Task: estimate the HSE06@PBE result for the (010) surface of InGa2Al3As6 in Cm (12.2 Å film).
Answer: calculated band gap 1.54 eV